1. potassium telluride K5Te3 (space group P-1, No. 2), As substitutional on Te (10-fold site), site fraction 1/12: DFT-PBE (remark: doubtful: the moment doesn't fit the electron count, so bands are partly filled on this k-mesh) total spin moment per cell 2 Bohr magnetons, maximum local spin moment 1.117 Bohr magnetons
2. Zn2InAl3O8 (space group Cm), neutral Al vacancy (site 2 of 3), 28-atom cell: DFT-PBE total spin moment per cell 3 Bohr magnetons, maximum local spin moment 0.385 Bohr magnetons
3. copper indium gallium oxide Cu2InGaO4 (space group C2/m, No. 12), neutral Ga monovacancy, simulation box of 32 atoms: DFT-PBEsol total spin moment per cell 3 Bohr magnetons, maximum local spin moment 0.243 Bohr magnetons
4. Al8Se7S (space group P3m1, No. 156), Cl substitutional on Se (site 4 of 7), site fraction 1/28: PBE+D3 (remark: doubtful: the moment doesn't fit the electron count, so bands are partly filled on this k-mesh) total spin moment per cell 0.778 Bohr magnetons, maximum local spin moment 0.130 Bohr magnetons
5. caesium aluminate (CsAlO2) (space group Fd-3m, No. 227), Ge substitutional on Al, site fraction 1/8: BLYP total spin moment per cell 0.926 Bohr magnetons, maximum local spin moment 0.250 Bohr magnetons
6. hafnium zirconium titanium oxide HfZrTi2O8 (space group Cmm2, No. 35), N substitutional on O (site 2 of 4), site fraction 1/16: DFT (LDA) total spin moment per cell 1 Bohr magnetons, maximum local spin moment 0.382 Bohr magnetons
7. titanium molybdenum nitride TiMoN2 (space group P3m1, No. 156), O substitutional on N (site 2 of 4), 25% O doping: DFT (LDA) (remark: doubtful) total spin moment per cell 0.000 Bohr magnetons
8. hafnium tin sulfide HfSnS4 (space group P-3m1, No. 164), Fe substitutional on Hf, site fraction 1/4: DFT (LDA) total spin moment per cell 2 Bohr magnetons, maximum local spin moment 1.820 Bohr magnetons
9. strontium titanium trioxide (SrTiO3) (space group P4/mmm, No. 123), N substitutional on O (site 2 of 2), 8.33% N doping, +1% biaxial strain in the (001) plane: AM05 total spin moment per cell 1 Bohr magnetons, maximum local spin moment 0.467 Bohr magnetons
10. wurtzite gallium monophosphide, neutral Ga monovacancy, biaxially strained by -1.5% in the (0001) plane, cell of 36 atoms: DFT-PBE (remark: doubtful) total spin moment per cell 0.264 Bohr magnetons, maximum local spin moment 0.036 Bohr magnetons
11. cesium manganese telluride Cs2MnTe2 (space group C2/c, No. 15), Ba substitutional on Cs, site fraction 1/12: HSEsol (remark: doubtful) total spin moment per cell 1 Bohr magnetons
12. K2SbNbO6 (space group Amm2, No. 38), N substitutional on O (next to 2 Nb), 8.33% N doping: DFT-r2SCAN total spin moment per cell 1.042 Bohr magnetons, maximum local spin moment 0.567 Bohr magnetons
13. CsRbPdCl6 (space group F-43m), neutral Cu interstitial, 36-atom cell: DFT-PBEsol (remark: doubtful: the moment doesn't fit the electron count, so bands are partly filled on this k-mesh) total spin moment per cell 0.750 Bohr magnetons, maximum local spin moment 0.365 Bohr magnetons
14. SnSi7C8 (space group P3m1, No. 156), In substitutional on Si (site 5 of 7), 14.3% In doping: DFT-r2SCAN (remark: doubtful) total spin moment per cell 0.286 Bohr magnetons, maximum local spin moment 0.169 Bohr magnetons
15. trigonal dilithium hexafluorozirconate, neutral Cu interstitial defect, simulation box of 27 atoms: TPSS total spin moment per cell 1 Bohr magnetons, maximum local spin moment 0.178 Bohr magnetons
16. GaAlN2 (space group P3m1), Mg substituting for Al, 1 in 9: DFT-r2SCAN (remark: doubtful: the moment doesn't fit the electron count, so bands are partly filled on this k-mesh) total spin moment per cell 0.782 Bohr magnetons, maximum local spin moment 0.044 Bohr magnetons
17. calcium cobalt oxide Ca2Co2O5 (space group Pbam, No. 55), Zn substitutional on Co, site fraction 1/8: DFT-HSE06 total spin moment per cell 15 Bohr magnetons, maximum local spin moment 2.768 Bohr magnetons
18. rhodium(III) fluoride (RhF3) (space group R-3c, No. 167), O substitutional on F, 16.7% O doping: DFT-r2SCAN total spin moment per cell 1 Bohr magnetons, maximum local spin moment 0.451 Bohr magnetons
19. lanthanum bismuth iron oxide LaBi2FeO6 (space group R3, No. 146), neutral Bi monovacancy (site 1 of 2), simulation box of 30 atoms: DFT-PBEsol (remark: doubtful: the moment doesn't fit the electron count, so bands are partly filled on this k-mesh) total spin moment per cell 11.12 Bohr magnetons, maximum local spin moment 3.912 Bohr magnetons
20. SbFeO3 (space group R3c, No. 161), neutral Sb monovacancy, simulation box of 30 atoms: PBE+U (remark: doubtful: the moment doesn't fit the electron count, so bands are partly filled on this k-mesh) total spin moment per cell 0.890 Bohr magnetons, maximum local spin moment 3.840 Bohr magnetons
21. BiSbSeTe2, Cd substituting for Bi in a sheet, 1 in 4: HSEsol (remark: doubtful) total spin moment per cell 0.004 Bohr magnetons, maximum local spin moment 0.001 Bohr magnetons
22. Al5PAs4 (space group R3m, No. 160), neutral Al monovacancy (site 5 of 5), simulation box of 30 atoms: DFT-PBEsol (remark: doubtful: the moment doesn't fit the electron count, so bands are partly filled on this k-mesh) total spin moment per cell 0.688 Bohr magnetons, maximum local spin moment 0.190 Bohr magnetons
23. AlBN2 (space group P-4m2, No. 115), neutral N monovacancy, simulation box of 32 atoms: SCAN total spin moment per cell 1 Bohr magnetons, maximum local spin moment 0.148 Bohr magnetons
24. B2 ZnTi, neutral Ti antisite on the Zn site, simulation box of 32 atoms: DFT-PBEsol (remark: doubtful: the moment doesn't fit the electron count, so bands are partly filled on this k-mesh) total spin moment per cell 1.335 Bohr magnetons, maximum local spin moment 0.544 Bohr magnetons